DFT results

HSE06 hybrid DFT predicts that In2AgAsS2 [#119] (2 GPa) (remark: without LO-TO splitting) has a top optical phonon of 310 cm-1.